First-principles data

crystal; symmetry; theory; result
C12H12BIN8Pb; P-1; r2SCAN+rVV10; "effective mass of holes in the [101] direction 1.6 m_0; m_h* (10° from b*) 32 m_0; effective mass of holes in a direction inclined at 17° to [10−1] 39 m_0"
NiOF3; P-1; r2SCAN+U+rVV10; effective mass of holes in a direction inclined at 18° to [101] 20 m_0
RaYCuFeO5; P4mm; r2SCAN+U; m_h* (ab plane) 0.37 m_0
Ag2USb2S6; C2/m; r²SCAN; "m_h* (∥ a) 0.73 m_0; out-of-plane hole effective mass (⊥ ab) 3.9 m_0; hole effective mass along the b axis 7.3 m_0"
C11H18BNO5; P21; r2SCAN+rVV10; "hole effective mass along the b axis 2.5 m_0; m_h* (∥ a) 36 m_0"
Sr2Ca2P2O; I4/mmm; r²SCAN; "m_h* (ab plane) 0.44 m_0; effective mass of holes in the c direction 4.5 m_0"
LaAuO2; P63/mmc; r²SCAN; "m_h* (ab plane) 9.4 m_0; effective mass of holes in the c direction 0.75 m_0"
C20H14F4O4; P-1; r2SCAN+rVV10; m_h* (∥ a) 1.4 m_0
K2PdTe3O12; R-3m; r²SCAN; "m_h* (ab plane) 5.3 m_0; effective mass of holes in the c direction 2.4 m_0"
C6H14O2S2; P-1; r2SCAN+rVV10; "hole effective mass m_h* at 26° from [010] 2.4 m_0; m* of holes at 29° from the a-axis 4.9 m_0; effective mass of holes in a direction inclined at 4° to [1−1−1] 8.1 m_0"
YMgB5O10; P21/c; r²SCAN; "m_h* (∥ a) 12 m_0; hole effective mass along the b axis 14 m_0; out-of-plane hole effective mass (⊥ ab) 22 m_0"
Rb2RhAgH6; P-3m1; r²SCAN; "m_h* (ab plane) 4.0 m_0; effective mass of holes in the c direction 0.87 m_0"
LaZnBiO; P4/nmm; r²SCAN; "m_h* (ab plane) 0.21 m_0; effective mass of holes in the c direction 1.6 m_0"
C8H3Cl2FN2; P21/c; r2SCAN+rVV10; "m_h* (∥ a) 1.1 m_0; hole effective mass along the b axis 12 m_0"
CuAlTeSe; Cc; r²SCAN; "hole effective mass at 16° from the normal to the bc plane 0.31 m_0; hole effective mass along the b axis 0.87 m_0; m_h at 16° to [001] 1.6 m_0"
Fr2Zn2S3; C2/m; r2SCAN+rVV10; "hole effective mass along the b axis 0.62 m_0; effective mass of holes at 13° to the ab-plane normal 6.0 m_0"
KYTiO4; Pbcm; r²SCAN; "effective mass of holes in the c direction 1.3 m_0; hole effective mass along the b axis 4.2 m_0"
SrNiReO6; C2; r2SCAN+U; "hole effective mass along the b axis 4.0 m_0; m* of holes at 5° from the a-axis 5.5 m_0; effective mass of holes at 5° to the ab-plane normal 22 m_0"
Bi2Ti4O11; C2/c; r²SCAN; "hole effective mass along the b axis 1.0 m_0; effective mass of holes in the [101] direction 2.1 m_0; effective mass of holes in a direction inclined at 3° to [10−1] 36 m_0"
Gd3NiAlS7; P63; r²SCAN; "m_h* (ab plane) 4.6 m_0; effective mass of holes in the c direction 2.9 m_0"
CaAu2SnS4; I222; r2SCAN+rVV10; "hole effective mass along the b axis 0.46 m_0; effective mass of holes in the c direction 0.54 m_0; m_h* (∥ a) 2.0 m_0"
K2Ac2Ti3O10; I4/mmm; r²SCAN; "m_h* (ab plane) 1.8 m_0; effective mass of holes in the c direction 28 m_0"
KGd2CuS4; Cmcm; r²SCAN; "m_h* (∥ a) 0.50 m_0; effective mass of holes in the c direction 1.8 m_0; hole effective mass along the b axis 8.3 m_0"
Ba3B6O11F2; P21; r²SCAN; "hole effective mass along the b axis 14 m_0; m_h* (∥ a) 15 m_0"
PbAt2; R-3m; r2SCAN+rVV10; "m_h* (ab plane) 0.90 m_0; effective mass of holes in the c direction 0.46 m_0"
SbP3Se9; Cc; r2SCAN+rVV10; "m_h at 10° to [001] 1.7 m_0; hole effective mass along the b axis 2.4 m_0; hole effective mass at 10° from the normal to the bc plane 3.2 m_0"
NaPbCl3; Cmcm; r2SCAN+rVV10; "effective mass of holes in the c direction 0.82 m_0; hole effective mass along the b axis 1.0 m_0; m_h* (∥ a) 1.2 m_0"
K3Zn2Cl2F5; I4/mmm; r²SCAN; "m_h* (ab plane) 3.2 m_0; effective mass of holes in the c direction 15 m_0"
Cs2LiVI6; C2/m; r2SCAN+U+rVV10; "m* of holes at 3° from the a-axis 0.85 m_0; hole effective mass along the b axis 0.87 m_0; effective mass of holes at 3° to the ab-plane normal 1.6 m_0"
ZnMn3(P2O7)2; P21/c; r2SCAN+U; "effective mass of holes in a direction inclined at 17° to [101] 32 m_0; hole effective mass along the b axis 41 m_0"
BaFe(AsO4)2; C2/m; r2SCAN+U; "effective mass of holes in the [10−1] direction 5.3 m_0; hole effective mass along the b axis 9.3 m_0; effective mass of holes in the [101] direction 50 m_0"
C14H12O4; P-1; r2SCAN+rVV10; "effective mass of holes in a direction inclined at 8° to [111] 3.3 m_0; m* of holes at 11° from the a-axis 14 m_0; effective mass of holes in a direction inclined at 20° to [01−1] 19 m_0"